InSi2Sb (space group P41212, #92) by r2SCAN+rVV10 -> density 4.55 g/cm³, energy above competing phases 210 meV/atom, cohesive energy 3.66 eV/atom
TiMnRuAl (space group F-43m, #216) by PBEsol -> density 7.20 g/cm³, energy above competing phases 72 meV/atom, states at Fermi level 1.18 per eV per atom
CrSn2O6 (space group P21/c, #14) by r2SCAN+U+rVV10 -> density 6.43 g/cm³, energy above competing phases 49 meV/atom, states at Fermi level 0.03 per eV per atom
montroseite vanadium(III) oxyhydroxide by r2SCAN+U -> density 3.96 g/cm³, energy above competing phases -12 meV/atom [lab value: density = 4 g/cm³ (montroseite)]
Ga2TiS4 (space group P-3m1) by r2SCAN+rVV10 -> density 3.69 g/cm³, energy above competing phases 75 meV/atom, cohesive energy 4.36 eV/atom, states at Fermi level 0.16 per eV per atom
Si4C4HF (space group P3m1, #156) by r2SCAN -> density 2.85 g/cm³, energy above competing phases 6 meV/atom, cohesive energy 5.91 eV/atom
MgSiO3 (magnesium metasilicate) (space group Fddd, #70) by SCAN -> density 3.59 g/cm³ [lab value: MgSiO3 (orthoenstatite, Pbca): density = 3.209 g/cm³]
ZrPdB (space group Pnma) by r2SCAN -> density 8.24 g/cm³, energy above competing phases 322 meV/atom, cohesive energy 5.94 eV/atom, states at Fermi level 0.47 per eV per atom
NiCoSe4 (space group P2/m, #10) by r2SCAN -> density 6.52 g/cm³, energy above competing phases 8 meV/atom, cohesive energy 3.57 eV/atom, states at Fermi level 0.36 per eV per atom
ZnAu3GaSe4 (space group P2/m, #10) by r2SCAN+rVV10 -> density 8.22 g/cm³, energy above competing phases 58 meV/atom, cohesive energy 3.35 eV/atom, states at Fermi level 0.08 per eV per atom
Au2TaF3 (space group Cm, #8) by r2SCAN -> density 9.61 g/cm³, energy above competing phases 225 meV/atom, cohesive energy 4.78 eV/atom, states at Fermi level 0.39 per eV per atom
Cu2SnPS4F (space group P21, #4) by r2SCAN+rVV10 -> density 4.21 g/cm³, energy above competing phases 48 meV/atom, cohesive energy 3.86 eV/atom
Li6SrLa4V8O24 (space group P2, #3) by r2SCAN -> density 5.26 g/cm³, energy above competing phases 96 meV/atom, cohesive energy 5.95 eV/atom
NbF (niobium monofluoride) (space group C2/m, #12) by r2SCAN+rVV10 -> density 5.56 g/cm³, energy above competing phases 90 meV/atom, cohesive energy 5.87 eV/atom, states at Fermi level 0.41 per eV per atom
V8WGe (space group C2/m, #12) by r2SCAN -> density 8.10 g/cm³, cohesive energy 5.05 eV/atom, states at Fermi level 1.06 per eV per atom
SnV3O8 (space group P1, #1) by r2SCAN+U -> density 5.34 g/cm³, energy above competing phases 32 meV/atom
TiRu2O7 (space group P42/mmc, #131) by r2SCAN+rVV10 -> density 4.95 g/cm³, energy above competing phases 123 meV/atom, cohesive energy 5.47 eV/atom
Rh2OS2 (space group P21/m, #11) by r2SCAN+rVV10 -> density 6.27 g/cm³, energy above competing phases 147 meV/atom, cohesive energy 4.75 eV/atom
Ca3Ag4Si3 (space group P4/mmm, #123) by r2SCAN -> density 4.78 g/cm³, energy above competing phases 264 meV/atom, cohesive energy 3.31 eV/atom, states at Fermi level 0.35 per eV per atom
Mn6PbSn (space group P-6m2, #187) by r2SCAN -> density 7.81 g/cm³, energy above competing phases 84 meV/atom, cohesive energy 3.13 eV/atom, states at Fermi level 0.65 per eV per atom
MnGe (manganese monogermanide) (space group P213, #198) by PBEsol -> density 8.26 g/cm³, energy above competing phases -6 meV/atom, states at Fermi level 0.68 per eV per atom
ZrGe7 (space group Pmma) by r2SCAN -> density 5.99 g/cm³, energy above competing phases 196 meV/atom, cohesive energy 4.14 eV/atom, states at Fermi level 0.26 per eV per atom
CrSeBr (space group F-43m) by r2SCAN+rVV10 -> density 4.97 g/cm³, energy above competing phases 7 meV/atom, cohesive energy 3.59 eV/atom
In2V2Te5 (space group P63/mmc, #194) by r2SCAN+rVV10 -> density 5.87 g/cm³, energy above competing phases 3 meV/atom, cohesive energy 3.59 eV/atom